Simulation summary

compound, space group, case, method, result
SbInSe₂, "Cm, No. 8", -, HSE06, calculated smallest direct gap 0.723 eV; hole mass (harmonic mean over directions) 0.280 m_e
KAgF₂, "P6₃/mmc, No. 194", +3% biaxial strain in the (11-20) plane, BLYP, calculated smallest direct gap 2.046 eV
Cs₂K₂OCl₂, "I4/mmm, No. 139", -, PBEsol, calculated smallest direct gap 1.440 eV
SiS2, Pna21, -, HSE06, calculated smallest direct gap 4.309 eV
NaLiS, "F4̄3m, No. 216", -, LDA, calculated smallest direct gap 3.169 eV
BeCd₂Zn₃Te₆, "P3m1, No. 156", -, LDA, calculated smallest direct gap 0.663 eV
Fr₅CuO₂Po, "P4/mmm, No. 123", -, N12-SX, calculated smallest direct gap 1.350 eV
Sc₅InN₆, "P2/m, No. 10", -, r²SCAN0, calculated smallest direct gap 2.533 eV